amorphous In-Zn-O with In:Zn = 1:5, O atom (bonded to 4 Zn at 1.92 to 1.99 Å), sample 5, generated by quenching, no defect introduced by DFT-r2SCAN (remark: such values missed their lab check; a learned potential made the glass) → C_Q(¹⁷O) -1.41 MHz, η (EFG) 0.46
a-In–Ga–Zn–O with cation ratio In:Ga:Zn = 5:1:6, O atom (neighbours Zn at 1.90 Å (which has 3 O), Zn at 1.90 Å (4 O), In at 2.06 Å (6 O); 3.2 Å from the defect) at an O vacancy with one H 3.2 Å away (charge -1; as H on metal; the missing O was bonded to 1 In, 1 Ga and 1 Zn; the metals nearest to the vacant site are In at 1.7 Å, In at 2.0 Å, In at 2.3 Å, Zn at 2.3 Å and Zn at 3.7 Å) by HSE06 on r2SCAN geometries (remark: such values missed their lab check; a learned potential made the glass; the structure isn't a minimum in HSE06; metals trap two of the electrons, and in HSE06 such forms are almost never as stable as charge +1) → C_Q(¹⁷O) 4.58 MHz, η (EFG) 0.55
amorphous Ga-Zn oxide (Ga:Zn = 1:1), O atom (bonded to 2 Ga and 2 Zn at 1.86 to 2.14 Å), defect-free, quenched sample 4 by DFT-r2SCAN (remark: such values missed their lab check; a learned potential made the glass) → C_Q(¹⁷O) -2.24 MHz, η (EFG) 0.69
a-In–Ga–Zn–O with cation ratio In:Ga:Zn = 10:1:1, O atom (neighbours Ga at 1.84 Å (which has 4 O), Zn at 1.87 Å (4 O), In at 2.12 Å (5 O); 3.91 Å from the defect) at an O vacancy holding one H (charge -1; as H on metal; the missing O was bonded to 2 In and 1 Ga; nearest metals In at 1.6 Å, In at 2.1 Å, Ga at 2.4 Å, Zn at 3.6 Å and In at 3.9 Å) by HSE06 on r2SCAN geometries (remark: such values missed their lab check; a learned potential made the glass; it may ionize in a larger cell; metals trap two of the electrons, and in HSE06 such forms are almost never as stable as charge +1) → C_Q(¹⁷O) 4.34 MHz, η (EFG) 0.37
amorphous In-Ga oxide (In:Ga = 2:1), O atom (bonded to 4 In at 2.12 to 2.26 Å), defect-free, quenched sample 7 by DFT-r2SCAN (remark: such values missed their lab check; a learned potential made the glass) → C_Q(¹⁷O) 4.72 MHz, η (EFG) 0.42
amorphous Ga-Zn-O with Ga:Zn = 1:2, O atom (bonded to 4 Zn; 3.64 Å from the defect) at interstitial H (charge -1; as a hydroxyl; nearest metals Zn at 2.4 Å, Zn at 2.6 Å, Zn at 2.6 Å, Zn at 2.6 Å and Zn at 2.7 Å) by DFT-r2SCAN (remark: such values missed their lab check; a learned potential made the glass; metals trap two of the electrons, and in HSE06 such forms are almost never as stable as charge +1; includes a lasting rearrangement of the glass) → C_Q(¹⁷O) 1.84 MHz, η (EFG) 0.64
a-In–Ga–Zn–O with cation ratio In:Ga:Zn = 5:1:3, O atom (bonded to 2 In and 2 Zn; 3.86 Å from the defect) at an O vacancy holding one H (charge -1; as H on metal; the missing O was bonded to 4 In; nearest metals In at 1.7 Å, In at 1.8 Å, In at 2.2 Å, In at 2.4 Å and Zn at 3.2 Å) by DFT-r2SCAN (remark: such values missed their lab check; a learned potential made the glass; it may ionize in a larger cell; metals trap two of the electrons, and in HSE06 such forms are almost never as stable as charge +1) → C_Q(¹⁷O) 2.82 MHz, η (EFG) 0.47
amorphous In-Ga oxide (In:Ga = 1:2), O atom (bonded to 3 Ga; 3.68 Å from the defect) at interstitial H (charge -1; as a hydroxyl; nearest metals Ga at 2.4 Å, Ga at 2.5 Å, Ga at 2.5 Å, In at 2.9 Å and Ga at 3.2 Å) by HSE06 on r2SCAN geometries (remark: such values missed their lab check; a learned potential made the glass; metals trap two of the electrons, and in HSE06 such forms are almost never as stable as charge +1) → C_Q(¹⁷O) 5.47 MHz